formula, space group, case, method, γ (relative to bulk and molecular H2) [J/m^2]
4H-germanium, "P63/mmc, hexagonal", "(0001) surface plane, 13.1 Å film, hydrogen-capped", GGA-PBEsol, 0.294